Calculated properties

Compound, Space group, System, Functional, Remark, Result
Pb₃SnSe₂Te₂, "Cm, no. 8", "(010) surface, 4.4 Å thick", HISS, -, ionization energy 5.2 eV
Ca₂MgPt₄Sn₃, "P4̄m2, no. 115", "neutral Sn self-interstitial (Snᵢ), 30-atom host supercell, chemical potentials taken from the elemental phases", HSE06, doubtful: it includes the strain energy of another functional's geometry, formation energy 2.3 eV
BaSr₂Zn₄, "Immm, no. 71", "(100) surface, 6.6 Å thick", PET-OMat-S (machine-learned potential), -, surface energy 0.4 J/m2
YPtSn, P-62m, "(10-10) surface, 12.9 Å film", PET-OMat-S (machine-learned potential), -, surface energy 1.1 J/m2
LiNbIrAl, "F4̄3m, no. 216", -, vdW-DF-C09, doubtful: it includes the strain energy of another functional's geometry, formation energy -0.6 eV/atom
Ru₃Ga₂Al, "Cmmm, no. 65", "(010) surface, 19.0 Å thick", r2SCAN+SOC, -, work function 4.7 eV
V₆Cu₃Ag, "Amm2, no. 38", -, SOGGA, doubtful: it includes the strain energy of another functional's geometry, formation energy 0.1 eV/atom
PbB2Se4, I422, "P substituting for Se, 1 in 16", HSE06, doubtful: it includes the strain energy of another functional's geometry, substitution energy 1.7 eV
In₂Ga₂Se₃Te, "P1, no. 1", "Ge substituting for Ga (Ge_Ga) (next to 1 Ga and 3 Se), 1/8 substitution", HSE06+D3(BJ), -, computed widest gap near the Fermi level 0.614 eV; computed gap between filled and empty levels 0.000 eV
TeAsI, "P2₁/m, no. 11", -, HSE06+D3, -, mean spacing of the layers 7.020 Å
RhPd₈, "I4/mmm, no. 139", "(110) surface, 11.6 Å thick", vdW-DF2, doubtful: it includes the strain energy of another functional's geometry, surface energy 1.1 J/m2
La2Rh4AuAs3, P-4m2, -, PBEsol, -, density of states within about 0.4 eV of the Fermi level 0.590 states/eV per atom
antifluorite dimagnesium carbide, -, "(111) surface, 12.5 Å thick", LDA, -, ionization energy 2.8 eV
CsLiTlBi, "R3m, no. 160", "(112̄0) surface, 4.9 Å thick", r2SCAN, -, surface energy 0.3 J/m2
FeCoPt, "P6̄m2, no. 187", -, PBEsol, -, lowest optical phonon at the zone centre (negative if imaginary) 90.44 cm⁻¹
PdSn6Bi2, P31m, "Pb substituting for Bi, 1 in 6", HSE06, -, density of states within about 0.4 eV of the Fermi level 0.377 states/eV per atom
SrLuF₅, "C2/c, no. 15", -, r2SCAN, -, mean distance from Lu to its 8 nearest neighbours 2.233 Å
CoPtZn₂, "Fm3̄m, no. 225", "(110) surface, 8.3 Å thick", r2SCAN, -, work function 4.7 eV
Mg₄CuZn, "I422, no. 97", "(100) surface, 16.4 Å thick", HSE06, -, work function 3.5 eV
SnSeS, "Pc, no. 7", -, rev-vdW-DF2, -, volume 29 Å³/atom
YFe₂BSi, "I4mm, no. 107", "(100) surface, 3.7 Å thick", r2SCAN, -, density of states within about 0.2 eV of the Fermi level 0.564 states/eV per atom; largest spin moment on one atom 2.531 μB
YBiO₂Se, "Cmcm, no. 63", -, HSE03+SOC, -, computed band gap 1.9 eV
Mo₄Cr₃, "Cmmm, no. 65", -, r2SCAN, -, density of states within about 0.4 eV of the Fermi level 0.895 states/eV per atom
SrCaMgAsSb, "Cmc2₁, no. 36", "(100) surface, 6.7 Å thick", HSE06, -, computed smallest direct gap 0.709 eV
Zr₂Ir₃Ni₃, "Pmmm, no. 47", "Fe substituting for Ir (Fe_Ir) (site 3 of 3), Fe doping level: 16.7%", PBEsol+SOC, -, "density of states within about 0.4 eV of the Fermi level 0.821 states/eV per atom; net spin moment of the cell 3.595 μB; largest spin moment on one atom 2.346 μB; largest orbital moment on one atom, in size 0.110 μB"
Ge₃O₄, "Pbam, no. 55", "(010) surface, 12.5 Å thick", LDA, -, computed smallest direct gap 1.891 eV
MgHgTe₂, "I4̄2d, no. 122", "(110) surface, 6.8 Å thick", HISS, doubtful: it includes the strain energy of another functional's geometry, surface energy 0.3 J/m2
mercury(II) cyanamide (HgCN₂), "P2₁/c, no. 14", "Zn substituting for Hg (Zn_Hg), Zn doping level: 25%", rVV10, -, lattice constant a 5.370 Å; lattice constant b 7.039 Å; lattice constant c 6.678 Å; change in volume per atom -7.087 %
Sc₃Ni₇P₄, "C2/m, no. 12", "Mn substituting for Ni (Mn_Ni) (site 2 of 4), 1/14 substitution", HSE06, "doubtful: the cells may be in different spin or electronic states, so their differences needn't come from the stated change", density of states within about 0.4 eV of the Fermi level 0.236 states/eV per atom
Ca₂Pt₂Ge, "Fdd2, no. 43", "(100) surface, 4.9 Å thick", r2SCAN, -, density of states within about 0.2 eV of the Fermi level 0.455 states/eV per atom
Y₂Ir₄GaGe₃, "P4̄m2, no. 115", -, HSE12s, -, density of states within about 0.4 eV of the Fermi level 0.432 states/eV per atom
Nb₁₀Si₆C, "P3̄1m, no. 162", "neutral Nb vacancy (V_Nb) (site 2 of 3), 34 atoms per supercell", r2SCAN, -, density of states within about 0.4 eV of the Fermi level 0.436 states/eV per atom